Computed values

Calculations on monoclinic InGa5P3SbAs2 (space group Pm, monoclinic) with PW91 yield a ΔE_mix vs. Pm InGa5P3As3 and Pm InGa5P3Sb3 of 7.047 meV/atom. Calculations on monoclinic InGa5P3Sb2As (space group Pm, monoclinic) with PBE+SOC (remark: doubtful: it includes the strain energy of another functional's geometry) yield a ΔE_mix vs. Pm InGa5P3As3 and Pm InGa5P3Sb3 of 2.929 meV/atom.